First-principles data

Compound & System & Functional & Remark & Result \\
\hline
biaxially strained (−3.0%) clean Ge(001)-(2×1) & neutral As atom on Ge's site, 1.20 nm² cell & r2SCAN+rVV10 & - & average As–host bond length for As in the sixth atomic layer 2.47 Å; mean length of the As atom's bonds to the host (in the ninth atomic layer) 2.46 Å \\
H-capped InP(001)-2×2 & neutral As atom on P's site, one H on each dimer, 1.39 nm² cell & r2SCAN+rVV10 & - & mean length of the As atom's bonds to the host (in the top atomic layer (a covered site)) 2.59 Å; mean length of the As atom's bonds to the host (in the top atomic layer (a threefold site next to one anion)) 2.56 Å; ⟨d(As–host)⟩ for As in atomic layer 3 2.67 Å; mean length of the As atom's bonds to the host (in the fifth atomic layer) 2.62 Å; mean length of the As atom's bonds to the host (in the seventh atomic layer) 2.62 Å; mean length of the As atom's bonds to the host (in the ninth atomic layer) 2.61 Å \\
clean 2×1 two-atomic-layer Ge film on Si(001) & neutral As atom on Si's site, 2.36 nm² cell & r2SCAN+rVV10 & the reference has a trapped carrier, so it depends on that one's depth & mean length of the As atom's bonds to the host (in the third atomic layer (between the dimer rows)) 2.46 Å; mean length of the As atom's bonds to the host (in the third atomic layer (under a dimer row)) 2.43 Å; mean length of the As atom's bonds to the host (in the fourth atomic layer (between the dimer rows)) 2.44 Å; mean length of the As atom's bonds to the host (in the fourth atomic layer (under a dimer row)) 2.41 Å; average As–host bond length for As in the sixth atomic layer 2.42 Å; mean length of the As atom's bonds to the host (in the ninth atomic layer) 2.42 Å \\